DFT results

In experiments on GaSb (F-43m), the longitudinal speed of sound is 4.3 km/s, the transverse speed of sound is 2.52 km/s and the Debye temperature is 266 K (zincblende, 300 K).
Q: What does PBE give for zinc blende gallium(III) antimonide?
A: The longitudinal sound velocity vl (polycrystalline) is 3.954 km s⁻¹, the vt (polycrystal) is 2.289 km s⁻¹ and the elastic Debye temperature θD is 243.5 K.

Q: What does PET-OMAD-S (machine-learned potential) give for BAlIn₂Sb₂As₂ in Amm2, no. 38?
A: The longitudinal sound velocity vl (polycrystalline) is 4.192 km s⁻¹, the vt (polycrystal) is 2.245 km s⁻¹ and the elastic Debye temperature θD is 253.9 K.